Simulation summary

| Compound | Symmetry | Method | Drude plasma frequency [eV] | rms Fermi velocity ⟨v_F²⟩^(1/2) [×10⁵ m/s] | ρ_0 × λ [×10⁻¹⁶ Ω m²] | Minimum plasma frequency [eV] | Largest principal plasma frequency [eV] | Best-axis ρλ [×10⁻¹⁶ Ω m²] |
|---|---|---|---|---|---|---|---|---|
| Sc4MgHf2 | R-3m | DFT (r2SCAN) | 2.17 | 2.42 | 27.0 | 0.46 | 2.63 | 18.3 |